HISS gives a doubly H-occupied O vacancy in amorphous indium gallium zinc oxide (In:Ga:Zn = 2:1:3) (electron chemical potential at the CBM, 7 sampled sites that can bind excess electrons) (remark: a learned potential made the glass; not checked against measurements) a share of sites most stable in charge state +2 of 100 %.
HISS gives a doubly H-occupied O vacancy in amorphous indium gallium zinc oxide (In:Ga:Zn = 2:3:1) (electron chemical potential at the CBM, 8 sampled sites that can bind excess electrons) (remark: a learned potential made the glass; not checked against measurements) a share of sites most stable in charge state +2 of 62 % and a share of sites most stable in charge state 0 of 38 %.
DD-PBE0 gives two H trapped at one O vacancy in amorphous In2O3 (electron chemical potential at the CBM, 7 sampled sites that can bind excess electrons) (remark: a learned potential made the glass; not checked against measurements) a share of sites most stable in charge state +2 of 100 %.
HSE06 (relaxed in HSE06) predicts that an O vacancy in amorphous In-Ga-Zn oxide (In:Ga:Zn = 3:1:2) (24 sampled sites that can trap electrons, Fermi level at the conduction band minimum) (remark: a learned potential made the glass; not checked against measurements) has a share of sites most stable in charge state +2 of 88 % and a share of sites most stable in charge state 0 of 12 %.